Calculated properties

According to DFT-r2SCAN, CoGa2Ge (cobalt gallium germanide) in No. 136 has a centroid of the occupied cobalt d states of -2.45 eV.